Calculated properties

crystal; symmetry; functional; remark; result
monoclinic Y5W2O12; C2/m; r²SCAN+U; -; "stiffness matrix element C11 303 GPa; stiffness matrix element C12 103 GPa; stiffness matrix element C13 126 GPa; stiffness matrix element C22 323 GPa; stiffness matrix element C23 90.7 GPa; stiffness matrix element C33 293 GPa"
rhombohedral Sr3Mg2In7; R-3m; r²SCAN; metallic, and in good metals electrons carry most of the heat; "Pugh's ductility index (B/G) 1.84; compressional wave velocity 3.56 km/s; transverse sound velocity 2.00 km/s; mean sound speed 2.22 km/s; T_D 218 K; κ_L,min 0.46 W/m-K"
orthorhombic BaF3; Pmmn; r²SCAN; -; "stiffness matrix element C11 99.6 GPa; stiffness matrix element C12 45.3 GPa; stiffness matrix element C13 43.5 GPa; stiffness matrix element C22 87.4 GPa; stiffness matrix element C23 53.8 GPa; stiffness matrix element C33 64.6 GPa"
Sc4Mg3Al; R-3m; r²SCAN; -; "average partial charge on scandium by Bader partitioning 1.07 e; average partial charge on magnesium by Bader partitioning -0.37 e; average partial charge on aluminum by Bader partitioning -3.19 e"
orthorhombic ZrPdCu2; Pmmn; r²SCAN; -; "nearest-neighbour Pd–Cu distance 2.63 Å; nearest-neighbour Zr–Pd distance 2.72 Å"
trigonal Ca2RuGa6; P-3m1; r²SCAN; -; "perceptual lightness L* 83; CIELAB red-green coordinate a* 0.00; CIELAB b* (+ yellow, − blue) 4; C*_ab 4"
orthorhombic Li2NiO2; -; r²SCAN+U shifted to the HSE06 gap; -; "direct absorption onset at α = 1 μm⁻¹ 4.17 eV; calculated blueshift of the absorption onset from the bandgap 0.39 eV; direct absorption onset at α = 10 μm⁻¹ 4.48 eV; α at 589 nm (direct transitions only) 0.00 per μm; limiting efficiency of a 0.5-micrometre-thick solar cell based on the direct absorption spectrum 0.0 %"
hexagonal Gd3CuAl3Ge2; P-62m; r²SCAN; -; "average partial charge on gadolinium by Bader partitioning 1.39 e; average partial charge on copper by Bader partitioning -1.59 e; average partial charge on aluminum by Bader partitioning 0.43 e; average partial charge on germanium by Bader partitioning -1.94 e"
trigonal SrMg2As2; P-3m1; r²SCAN+rVV10; -; ΔE(VB1–VB2) 0.00 eV
orthorhombic CaNiPdAl5; Imm2; r²SCAN; -; "stiffness matrix element C11 136 GPa; stiffness matrix element C12 63.1 GPa; stiffness matrix element C13 49.0 GPa; stiffness matrix element C22 166 GPa; stiffness matrix element C23 69.5 GPa; stiffness matrix element C33 143 GPa"
monoclinic C4H14N2O11S2U; C2/c; r²SCAN+rVV10; -; "stiffness matrix element C11 49.0 GPa; stiffness matrix element C12 35.0 GPa; stiffness matrix element C13 25.6 GPa; stiffness matrix element C22 56.0 GPa; stiffness matrix element C23 24.0 GPa; stiffness matrix element C33 90.7 GPa"
Sr3As2; Pnma; r²SCAN+rVV10 shifted to the HSE06 gap; -; "refractive index n_a at 589 nm 3.55; n (E ∥ b, λ = 589 nm) 3.05; refractive index along the c axis at 589 nm 3.45"